Computed values

Er3InO (Pm-3m)
functional: DFT (PBEsol)
formation energy: -1.59 eV/atom

RhCoPd2As2 (P-4m2)
functional: hybrid DFT (HSE06)
formation energy: -0.47 eV/atom